Calculations on double perovskite LiBa2ReO6 (Fm-3m) with r2SCAN yield a calculated band gap of 2.3 eV.
Calculations on Hf2ZrTaO8 (Amm2) (-3% [010] uniaxial strain) with PBEsol yield a lattice constant a of 3.628 Å, a lattice constant b of 6.921 Å, a lattice constant c of 10.27 Å, a density of 9.754 g/cm³, a mean distance to the nearest neighbour of 2.047 Å and a shortest distance from Zr to its first shell of neighbours of 2.065 Å.
With PBEsol, we obtain for TiCu3O4 (P2/m) (at 1.5 gigapascals) a density of states within about 0.2 eV of the Fermi level of 0.208 states/eV per atom, a spin polarisation near the Fermi level of -38.48 % and a largest spin moment on one atom of 0.501 μB.
Calculations on Ge2STe (Cm) with PET-MAD-S 1.6 (machine-learned potential) (remark: doubtful: it relaxed to a cell whose proportions differ from the given one's by over 8%) yield a volume of 25 Å³ per atom.